Computed values

r²SCAN run on TlMg12Zn3Se16 (1 1 0) surface (space group I-43m) (remark: may be polar) finished: surface formation energy = 0.5 J m⁻²
r²SCAN run on LuZrCo2Si2 (1 0 1) surface (space group P2_1/m) finished: surface formation energy = 1.7 J m⁻²
r2SCAN+rVV10 run on wurtzite GaAs (11-20) surface (space group P6_3mc) finished: surface formation energy = 0.8 J m⁻² [lab value: GaAs (zinc-blende, F-43m): surface energy = 0.86 J/m² ((110) face)]
r²SCAN run on Y4Sb3O (1 0 1) surface (space group I-42d) finished: surface formation energy = 0.9 J m⁻²